DFT results

With r2SCAN meta-GGA, we obtain for PdZnO2 (space group R-3m) (+1.8% shear strain between [1-100] and [0001]) a near-Fermi-level density of states (DOS, window half-width ≈ 0.2 eV) of 0.662 states/eV per atom, a mean Fermi velocity ⟨vF⟩ of 3.806 10⁵ m/s, a strain energy Es of 0.509 meV/atom and a τ_shear of 0.796 GPa.

Calculations on Ti6In2N (space group P-3m1) with DFT-LDA (remark: doubtful: the average over energy may be far from the value at the Fermi level itself, and can even change the other way) yield a near-Fermi-level density of states (DOS, window half-width ≈ 0.2 eV) of 1.262 states/eV per atom.